DFT results

Formula & Space group & Theory & Remark & Net magnetic moment [μB/atom] \\
\hline
Ta2N & P-3m1 & DFT-r2SCAN & - & 0.0 \\
Ni3IrO6 & R3 & DFT-r2SCAN & - & 0.3 \\
Zr2Sc2GeSi2Se & Pmmn, no. 59 & DFT-r2SCAN & - & 0.0 \\
Ru2TbP2 & I4/mmm, no. 139 & DFT-r2SCAN & 4f moments left out & 0.0 \\